First-principles data

transition-state theory with Eckart tunneling on PBE0-D3(BJ)//ωB97X-D3(BJ) predicts that the vapor-phase exchange reaction of MoF6 with SiH3N(CH3)2 yielding Mo(N(CH3)2)F5 and SiH3F (remark: not checked against measurements; overstated, as the saddle lies below the reactants) has a log10 of the high-pressure-limit rate constant (cm³ molecule⁻¹ s⁻¹) at 100 °C of -17.7, a log10 of the high-pressure-limit rate constant (cm³ molecule⁻¹ s⁻¹) at 200 °C of -17.4, a log10 of the high-pressure-limit rate constant (cm³ molecule⁻¹ s⁻¹) at 300 °C of -17.1 and a log10 of the high-pressure-limit rate constant (cm³ molecule⁻¹ s⁻¹) at 400 °C of -16.9.

CCSD(T)//PBE0-D3(BJ) gives the gas-phase reaction TeHBr → TeH + Br (remark: spin-orbit coupling is treated only roughly) a BDE at 298 K of 196.2 kJ/mol.

RPBE//rev-vdW-DF2 predicts that Ru(dmbd)(CO)2 adsorbed on Ru(10-15) (dmbd: 2,3-dimethylbutadiene) (remark: the same calculation in rev-vdW-DF2 missed its lab check; a bond is so stretched that an adsorbate may be little more than its pieces) has a formation energy relative to Ru(s), CH4(g), H2O(g) and H2(g) of 8.00 eV.

transition-state theory on rev-vdW-DF2//r²SCAN+rVV10 predicts that the reaction O-H* + HfCl4 → O-HfCl3* + HCl at a full inhibitor layer of trimethoxy(phenyl)silane (bound by SiPh(OMe)3 + H* → SiC8H11O2* + CH4O; 2.1 per nm²) on amorphous SiO2 with 4.1 OH per 100 Å² of surface (1.45 nm² cell, gas at 10 Pa) (remark: not checked against measurements; one patch of a glass that a learned potential made; the slab has a lower form; with estimated vibrations) has a log₁₀ of the net reaction rate per surface site (s⁻¹) at 150 °C, side reactions ignored of 3.7, a log₁₀ of the net reaction rate per surface site (s⁻¹) at 250 °C, side reactions ignored of 2.8 and a log₁₀ of the net reaction rate per surface site (s⁻¹) at 350 °C, side reactions ignored of 2.1.

LAK on r²SCAN geometries predicts that an O atom (bonded to 1 In and 2 Zn at 1.88 to 2.03 Å) in InGaZnO4 in a low-density amorphous state at 5.24 g/cm³ (defect-free, quenched sample 7) (remark: such values missed their lab check; a learned potential made the glass) has a ¹⁷O quadrupolar coupling constant C_Q of 4.80 MHz.

r²SCAN+rVV10 predicts that antipolar orthorhombic (Pbca) HfO2 (clamped to the polar phase's (001) plane at +3% biaxial strain, in its own lowest orientation) has a crystal volume per cation-sublattice site of 33.94 Å3 and an average in-plane stress (positive = tensile, negative = compressive) of 12.0 GPa.

RPBE predicts that the Σ3 (112)[1-10] symmetric tilt grain boundary in bcc Mo (pulled along its normal at 0 K with the lateral lattice held, 20-site bicrystal 2.7 Å across at its narrowest with boundaries 13 Å apart, 450 eV cutoff, strain counted from the clean bicrystal's length, tension positive) (remark: not fully relaxed) has a stress along the loading direction at 21.75% strain of 23.8 GPa, a stress along the loading direction at 22.5% strain of 25.4 GPa and a stress along the loading direction at 24% strain of 25.0 GPa.

rev-vdW-DF2 gives CHNH(ads) → HCN(ads) + H(ads) on C54-TiSi2(131) (Si/Ti termination, a < b < c) (remark: this method missed its lab check) an activation barrier relative to the adsorbed reactant of 1.05 eV.